Formula  Space group  Case  Functional  Computed E$_g$ [eV]  expt.
intermetallic Ta$_4$IrCu$_3$  Pmmm, orthorhombic  uniaxial strain ∥ [010]: +2.25%  SG4  0.0  -
intermetallic Mo$_3$Ru$_3$Ga$_2$  R3m, rhombohedral  -  DFT-HSE06  0.0  -
magnesium ruthenium palladium silicide Mg$_3$RuPd$_2$Si$_3$  P$\bar{6}$2m, hexagonal  -  HSE12s  0.0  -
Ir8Ni  I4/mmm  -1.5% uniaxial strain along [100]  DFT-HSE06  0.0  -
MnAu2Sn  Fm-3m  +1.5% uniaxial strain along [111], other dimensions held  MS1  0.0  -
tantalum pentoxide (Ta$_2$O$_5$)  Pmmn, orthorhombic  uniaxial strain ∥ [100]: -0.5%  DFT-HSE06  3.6  unstrained Ta2O5 (phase not stated): band gap 4.0 eV (approximate)
Ba3SrRh2O9  P-3m1  -  DFT-r2SCAN  0.0  -
2H-copper aluminum oxide  -  +2.4% [11$\bar{2}$0] uniaxial strain, lateral dimensions fixed  GW (G0W0 from PBEsol)  3.0  -
FeIrSe3  Cmc21  -  DFT-PBEsol  0.0  -
MgSiS$_3$  C2/c, monoclinic  -  r2SCAN+rVV10  2.5  -
NaHS  P4/nmm  -  LC-ωPBE  9.4  -
TiGeO$_4$  I$\bar{4}$m2, tetragonal  keeping the TiVO$_4$ lattice  DFT-HSE06  4.0  -